Computed values

ωB97X-D3(BJ) run on gas-phase exchange SiH₂F₂ + SiH₄ = 2 SiH₃F finished: length of the newly formed Si–H bond in the product = 1.48 Å, Mayer bond order (MBO) of the newly formed Si–H bond in the product = 0.95, length of the newly formed Si–F bond in the product = 1.61 Å, Mayer bond order (MBO) of the newly formed Si–F bond in the product = 1.06, Hirshfeld charge of the silicon atom in the product = 0.43 e
B3LYP-D4/C-PCM run on first transition state in the aqueous cleavage of the Si-H bond of SiH(SiH3)2-H (a cluster model of silicon) by HF, 2 further explicit waters, etchant at 1 mol/L, associative path; at this point: Si-F forms and 2 H transfers finished: distance between the central Si and the leaving H = 1.491 Å, magnitude of the imaginary wavenumber = 82 cm^-1, Si···F distance for the bond being formed = 1.795 Å, angle between the incoming and leaving groups at the reaction center = 92 deg
B3LYP-D4/C-PCM run on intermediate in the aqueous cleavage of the Si-H bond of Si(SiH3)(OH)2-H (a cluster model of silicon) by F⁻ with NH4⁺, 3 further explicit waters, etchant at 1 mol/L, its parts already together, associative path; at this point: adduct finished: distance between the central Si and the leaving H = 1.488 Å, new-bond length d(Si–F) = 1.859 Å, ∠(new ligand–central atom–leaving group) = 87 deg
B3LYP-D4/C-PCM run on the intermediate in the aqueous cleavage of the Si-H bond of SiH(SiH3)2-H (a cluster model of silicon) by HF, 6 further explicit waters, etchant at 1 mol/L, associative path; at this point: adduct finished: distance between the central Si and the leaving H = 1.595 Å, new-bond length d(Si–F) = 1.890 Å, ∠(new ligand–central atom–leaving group) = 179 deg
B3LYP-D4/C-PCM run on aqueous SiH(CH3)2-H, before any attack on the bond shown by the dash finished: distance between the central Si and the leaving H = 1.493 Å
B3LYP-D4/C-PCM run on the first transition state in the aqueous cleavage of the Si-H bond of Si-H on the dimer of a nine-atom cage cut from Si(100) and capped with H (a cluster model of silicon) by F⁻ with NH4⁺, 3 further explicit waters, etchant at 1 mol/L, its parts already together, associative path; at this point: Si-F forms finished: distance between the central Si and the leaving H = 1.485 Å, magnitude of the imaginary wavenumber = 93 cm^-1, Si···F distance for the bond being formed = 2.196 Å, angle between the incoming and leaving groups at the reaction center = 81 deg
B3LYP-D4/C-PCM run on the transition state in the aqueous oxidation of the Si-H bond of Si(CH3)3-H (a cluster model of hydrogen-rich SiC or SiCO) by H2O2, 3 further explicit waters, etchant at 1 mol/L, one-step oxidation; at this point: Si-O forms, H-O forms, Si-H breaks, O-O breaks and 4 H transfers finished: distance between the central Si and the leaving H = 1.611 Å, magnitude of the imaginary wavenumber = 831 cm^-1, Si···O distance for the bond being formed = 2.923 Å, angle between the incoming and leaving groups at the reaction center = 9 deg
ωB97X-D3(BJ) run on insertion reaction SiH₂Cl₂ + GeH₂ → GeH₃SiHCl₂ in the gas phase finished: internuclear distance R(Si-H) of the ruptured bond in the reaction product = 3.22 Å, Mayer bond index for the cleaved Si-H bond in the product = 0.00, length of the newly formed Si–Ge bond in the product = 2.36 Å, Mayer bond order (MBO) of the newly formed Si–Ge bond in the product = 0.96, length of the newly formed Ge–H bond in the product = 1.54 Å, Mayer bond order (MBO) of the newly formed Ge–H bond in the product = 0.95
ωB97X-D3(BJ) run on gas-phase ligand-exchange TS for SiH₂I₂ + BCl₃ → SiHClI₂ + BHCl₂, along the singlet reaction coordinate finished: Si···H separation in the bond undergoing cleavage = 1.64 Å, Si-H Mayer bond order (breaking bond) = 0.48, B···Cl separation in the bond undergoing cleavage = 1.90 Å, B-Cl Mayer bond order (breaking bond) = 0.88, incipient Si–Cl bond distance = 2.44 Å, Mayer bond order (MBO) of the Si–Cl bond being formed = 0.52
ωB97X-D3(BJ) run on the transition state of the gas-phase abstraction SiH(CH3)3 + NH2 → Si(CH3)3 + NH3, doublet path finished: Si···H separation in the bond undergoing cleavage = 1.61 Å, Si-H Mayer bond order (breaking bond) = 0.70, incipient N–H bond distance = 1.47 Å, Mayer bond order (MBO) of the N–H bond being formed = 0.33
ωB97X-D3(BJ) run on transition state of the gas-phase oxidative addition Ru(cod)(CO)2 + SiH2Cl2 → RuH(SiHCl2)(cod)(CO)2, singlet path; cod: 1,5-cyclooctadiene finished: Si···H separation in the bond undergoing cleavage = 1.47 Å, Si-H Mayer bond order (breaking bond) = 0.92, incipient Ru–Si bond distance = 3.55 Å, Mayer bond order (MBO) of the Ru–Si bond being formed = 0.07, incipient Ru–H bond distance = 3.20 Å, Mayer bond order (MBO) of the Ru–H bond being formed = 0.00
B3LYP-D4/C-PCM run on intermediate in the aqueous oxidation of the Si-H bond of Si(SiH3)(OH)2-H (a cluster model of silicon) by H2O2 with HF, 3 further explicit waters, etchant at 1 mol/L, its parts already together, multistep oxidation; at this point: adduct finished: distance between the central Si and the leaving H = 1.482 Å
B3LYP-D4/C-PCM run on transition state in the aqueous cleavage of the Si-H bond of SiH2(SiH3)-H (a cluster model of silicon) by acid hydrolysis with H3O⁺, 3 further explicit waters, etchant at 1 mol/L, direct path with no adduct; at this point: Si-O forms, Si-H breaks and 2 H transfers finished: distance between the central Si and the leaving H = 1.701 Å, magnitude of the imaginary wavenumber = 869 cm^-1, Si···O distance for the bond being formed = 2.000 Å, angle between the incoming and leaving groups at the reaction center = 176 deg
ωB97X-D3(BJ) run on activated complex in the gas-phase protolytic reaction between SiHClI₂ and HCl that yields SiCl₂I₂ and H₂, along the singlet reaction coordinate finished: Si···H separation in the bond undergoing cleavage = 1.67 Å, Si-H Mayer bond order (breaking bond) = 0.47, H···Cl separation in the bond undergoing cleavage = 1.66 Å, H-Cl Mayer bond order (breaking bond) = 0.31, incipient Si–Cl bond distance = 2.45 Å, Mayer bond order (MBO) of the Si–Cl bond being formed = 0.65
ωB97X-D3(BJ) run on the reactant complex of the gas-phase abstraction SiH(N(CH3)2)3 + Br → Si(N(CH3)2)3 + HBr, doublet finished: scissile Si–H bond distance = 1.48 Å, Si–H Mayer BO (bond cleaved in the reaction) = 1.00, Br-H bond distance (bond that forms during the reaction) = 3.13 Å, Br–H Mayer BO (bond made in the reaction) = 0.00
ωB97X-D3(BJ) run on gas-phase formation of CH₃N(CH₃)SiH₂PH₂ and H₂ from SiH₃N(CH₃)₂ and PH₃ by protonolysis finished: Si–H bond distance (reacting bond, first reactant) = 1.49 Å, Si-H Mayer BO (reacting bond, reactant 1) = 0.95, Hirshfeld charge q_Si in reactant 1 = 0.34 e, d(H–P) of the reacting bond in the second reactant = 1.42 Å, second-reactant Mayer bond order for the H–P bond that undergoes reaction = 0.98